Al2NP (R3m) / HSE / bulk modulus: 124 GPa
VPd2Au (P4/mmm) / HSE / bulk modulus: 178 GPa
MgZnAl (Imma) / PET-OMAD-S (machine-learned potential) / bulk modulus: 66 GPa
orthorhombic yttrium zinc silicide Y2ZnSi2 (Immm, No. 71) / GGA-PBEsol / bulk modulus: 90 GPa
KGeSb (P3m1) / GGA-PBEsol / bulk modulus: 28 GPa
La2EuCaMg2 (I4/mmm) / GGA-PBEsol / bulk modulus: 26 GPa
In2Ga2AlSb5 (R3m) / GGA-PBEsol / bulk modulus: 47 GPa
tetragonal MgZnSi2Sb4 (I-4, No. 82) / PET-MAD-S 1.6 (machine-learned potential) / bulk modulus: 50 GPa
monoclinic Fe-Ni-Pt compound FeNiPt8 (P2/m, No. 10) / GGA-PBEsol / bulk modulus: 269 GPa
Sn2GeSi (Cm) / GGA-PBEsol / bulk modulus: 63 GPa
trigonal BeCd5Se2Te4 (P3m1, No. 156) / GGA-PBEsol / bulk modulus: 46 GPa
tetragonal cesium zinc thallium fluoride CsZnTlF4 (I4mm, No. 107) / PET-MAD-S 1.6 (machine-learned potential) / bulk modulus: 34 GPa
rhombohedral potassium zinc cadmium arsenide KZn2Cd2As3 (R-3m, No. 166) / SevenNet-l3i5 (machine-learned potential) / bulk modulus: 34 GPa
Na2CdSiSe2Te2 (C2) / GGA-PBEsol / bulk modulus: 27 GPa
tetragonal V-Pt compound V8Pt (I4/mmm, No. 139) / MACE-MPA-0 (machine-learned potential) / bulk modulus: 211 GPa
tetragonal Ir-Pt-Al compound Ir4PtAl5 (P4/mmm, No. 123) / GGA-PBEsol / bulk modulus: 234 GPa
monoclinic Rb3La3S3Te2Se (Cm, No. 8) / HISS / bulk modulus: 34 GPa
monoclinic SrTeF6 (C2/m, No. 12) / HSE / bulk modulus: 27 GPa
tetragonal GaAl2P2As (I-4m2, No. 119) / GFN1-xTB (tight binding) / bulk modulus: 68 GPa
rhombohedral Ba2CN2O (R-3m, No. 166) / GGA-PBEsol / bulk modulus: 63 GPa
orthorhombic Na3TaS2Se2 (Fmm2, No. 42) / GGA-PBEsol / bulk modulus: 23 GPa
defect chalcopyrite cadmium thiogallate (I-4, No. 82) / PET-OMAD-S (machine-learned potential) / bulk modulus: 40 GPa
TiMoCN (R-3m) / GGA-PBEsol / bulk modulus: 321 GPa
cubic Sc-Fe-In compound ScFe2In (Fm-3m, No. 225) / r²SCAN (remark: doubtful) / bulk modulus: 98 GPa